formula	symmetry	system	functional	remark	threshold energy hν for an absorption coefficient of 1 per μm including the spin-orbit interaction [eV]
HfZrO2Se2	R3, No. 146	gap: HSE06, wavelength: 589, thickness: 500	r2SCAN with spin-orbit coupling, by independent particles and with the shift to HSE06's gap, where absorption reaches 1 per μm	by direct transitions alone, 0.55 eV above the indirect gap	3.49